First-principles data

Compound; Space group; Case; Functional; Formation energy [eV]
Ga4Se3S; P-6m2; neutral vacancy on the Se sublattice (VSe) (site 1 of 3), relative to the pure elements, supercell of 48 atoms; SevenNet-0+D3(BJ) (machine-learned potential); 2.25